Computed values

With r2SCAN, we obtain for RbSiH2 [C2] an average electronic part of the relative permittivity of 3.180 and a polarization-averaged long-wavelength refractive index of 1.783.
Calculations on Sn5Ge4Si [Imm2] (+0.75% shear strain between [001] and [100]) with HSE06 yield a strain energy Es of 0.224 meV atom⁻¹ and a shear component of the stress tensor of 0.337 GPa.
With N12, we obtain for CoSnSb [F-43m] a density of electronic states g(E) within roughly 0.2 eV on either side of the Fermi level of 0.526 states/eV per atom, a mean carrier speed at the Fermi energy of 4.669 10⁵ m/s, a Hill-averaged shear modulus GH of 32.09 GPa, a Young's modulus E in the Hill approximation of 87.60 GPa, a single-crystal elastic constant C11 of 185.5 GPa and a single-crystal elastic constant C12 of 69.26 GPa.
With rVV10, we obtain for CsCl-type SrTe an atomic volume of 34.3 Å^3/atom.